Within ωB97X-D3(BJ), the gas-phase ligand exchange MoO2(acac)2 + Si2H6 → MoH(O)2(acac) + CH3C(O)CHC(CH3)OSiH2SiH3 (acac: acetylacetonate) is found to have a Mo–O interatomic distance for the bond that reacts in the first reactant of 2.00 Å, a Mo–O Mayer bond order in the first reactant (reacting bond) of 0.95, an atomic charge of Mo in the first reactant from Hirshfeld population analysis of 0.93 e, a bond distance d(Si–H) (reactant 2, reacting bond) of 1.49 Å, a Si–H Mayer bond order in the second reactant (reacting bond) of 0.95 and a Hirshfeld atomic charge of Si at the reaction center in reactant 2 of 0.2 e.

Within B3LYP-D4/C-PCM, the second transition state in the aqueous cleavage of the Mo-O bond of MoO2(OH)-OMoO2OH (a cluster model of MoO3) by NH3 (3 further explicit waters, etchant at 1 mol/L, a path on which the metal first binds the new group; at this point: Mo-O breaks) (remark: the vibrations don't confirm a saddle) is found to have a Mo(central)–O(leaving) bond length of 3.335 Å and an imaginary frequency magnitude of 30 cm-1.

Within ωB97X-D3(BJ), the gas-phase reaction MoOF4 + HOSiH2OSiH2OH → MoO(OSiH2OSiH2OH)F3 + HF (second reactant: a molecular model of a pair of neighbouring silanols; surface modeled: silica) (remark: the new group bends back onto the metal, which a surface may not allow) is found to have a new Mo–O bond length in the first product of 1.85 Å, a Mayer bond order of the new Mo-O bond in the first product of 0.96, a new H–O bond length in the first product of 0.97 Å, a Mayer bond order of the new H-O bond in the first product of 0.92 and a Hirshfeld charge of Mo in the first product of 1.05 e.

Within ωB97X-D3(BJ), gaseous MoO2⁻ (quartet, anion of: molybdenum dioxide) is found to have a Mo(center)–O(ligand) distance of 1.736 Å and a θ(O–Mo–O) of 131 deg.

Within ωB97X-D3(BJ), the transition state of the gas-phase oxygen transfer MoOF4 + CO → MoF4 + CO2 (singlet path) (remark: spin-contaminated) is found to have a d(Mo–O) of the breaking bond of 1.77 Å, a Mayer bond order of the breaking Mo–O bond of 1.25, a forming C–O bond length of 1.60 Å and a MBO of the forming C–O bond of 0.59.

Within ωB97X-D3(BJ), gaseous MoOF4⁻ (doublet, anion of: tetrafluorooxomolybdenum) is found to have a Mo-O internuclear distance of 1.657 Å, a Mo(center)–F(ligand) distance of 1.920 Å, a smallest F–Mo–F bond angle of 84 deg, a max. bond angle F-Mo-F of 144 deg and an angle F-Mo-O of 108 deg.

Within ωB97X-D3(BJ), gaseous MoOF⁻ (triplet, anion of: fluorooxomolybdenum) is found to have a Mo-O internuclear distance of 1.694 Å, a Mo-F internuclear distance of 1.930 Å and an angle F-Mo-O of 143 deg.